Formula, Symmetry, System, Method, Remark, Surface energy [J/m2]
Pd3Ni2, C2/c, "(001) surface, 8.6 Å film", HSE06, doubtful: it includes the strain energy of another functional's geometry, 1.19
In2AsBi (110) surface, I-42d, slab thickness = 6.9 Å, PBEsol+D3, doubtful: it includes the strain energy of another functional's geometry, 0.59
NbTaHf (11-20) surface, P3m1, slab thickness = 4.7 Å, r2SCAN+SOC, doubtful: it includes the strain energy of another functional's geometry, 2.15
Ba8Ca, I4/mmm, "(101) surface, 11.2 Å film", HISS, doubtful: it includes the strain energy of another functional's geometry, 0.36
alpha-manganese dioxide (110) surface, -, slab thickness = 13.7 Å, PBEsol, not the ground state, 0.77
NiPt2 (100) surface, I4/mmm, slab thickness = 4.1 Å, N12, doubtful: it includes the strain energy of another functional's geometry, 2.21
SrPd2Bi, Pna21, "(010) surface, 9.7 Å film", r2SCAN, -, 0.85
Heusler InCu2Nd (110) surface, -, slab thickness = 4.7 Å, PBEsol, -, 1.02
AlInScN3 (010) surface, C2/c, slab thickness = 14.0 Å, TM, doubtful: it includes the strain energy of another functional's geometry, 2.39
MgCa2Sr2 (100) surface, I4/mmm, slab thickness = 4.2 Å, r2SCAN, doubtful: it includes the strain energy of another functional's geometry, 0.52
Pb3CdSnS5, R3m, "(11-20) surface, 4.1 Å film", vdW-DF2, doubtful: it includes the strain energy of another functional's geometry, 0.20
Al2GaN3 (010) surface, Cc, slab thickness = 4.7 Å, rev-vdW-DF2, doubtful: it includes the strain energy of another functional's geometry, 2.39
Ta2RuCoSi2, R-3m, "(11-20) surface, 7.8 Å film", r2SCAN+rVV10, -, 2.35
AuRb3I2 (100) surface, I4/mmm, slab thickness = 10.2 Å, SOGGA, doubtful: it includes the strain energy of another functional's geometry, 0.17
PtBa2Si (010) surface, Amm2, slab thickness = 7.5 Å, PBEsol, -, 0.76
CoFeCaC2 (100) surface, I-4m2, slab thickness = 8.5 Å, r2SCAN+rVV10, doubtful: it includes the strain energy of another functional's geometry, 2.41
Ni5Ir (010) surface, Amm2, slab thickness = 6.4 Å, r2SCAN, -, 2.42
Mg3La3Pd2In, P-62m, "(10-10) surface, 19.6 Å film", MS-B86bl, doubtful: it includes the strain energy of another functional's geometry, 0.93
Zn2Au2Pd5 (100) surface, C2/m, slab thickness = 11.2 Å, vdW-DF3-opt1, doubtful: it includes the strain energy of another functional's geometry, 1.68
Sn2Ag4Au3 (100) surface, C2/m, slab thickness = 8.9 Å, PET-OMAD-S (machine-learned potential), -, 0.92
Ni7Ir3 (100) surface, C2/m, slab thickness = 12.6 Å, r2SCAN+rVV10, doubtful: it includes the strain energy of another functional's geometry, 3.29
Ru2GeSi, P21, "(001) surface, 9.5 Å film", r2SCAN, -, 2.31
CuRhTi (110) surface, I4mm, slab thickness = 11.1 Å, r2SCAN, -, 1.96
GaMn4C2As (11-20) surface, P-6m2, slab thickness = 4.4 Å, HSE06, doubtful: it includes the strain energy of another functional's geometry, 1.32
ordered Ga1.5Al0.5Se0.5Te2.5 (010) surface, Cm, slab thickness = 4.1 Å, LDA, doubtful: it includes the strain energy of another functional's geometry, 0.35
ZrSc4N5 (010) surface, Immm, slab thickness = 4.5 Å, HSE06, doubtful: it includes the strain energy of another functional's geometry, 1.45
Pb3Se2Te, P2/m, "(110) surface, 11.4 Å film", HSE06, -, 0.32
Zr2TiC2, C2/m, "(010) surface, 4.7 Å film", LDA, doubtful: it includes the strain energy of another functional's geometry, 2.08
Ruddlesden-Popper ZrBa2O4 (100) surface, I4/mmm, slab thickness = 4.2 Å, rigid-ion Morse (force field), -, 1.16
RhCoF6 (11-20) surface, R-3, slab thickness = 5.0 Å, PBEsol+SOC, doubtful: it includes the strain energy of another functional's geometry, 0.85
YNi4Sb2, P42/mnm, "(100) surface, 7.4 Å film", r2SCAN, -, 1.31
GaAlAsSb, Pmm2, "(100) surface, 18.8 Å film", LDA, doubtful: it includes the strain energy of another functional's geometry, 0.74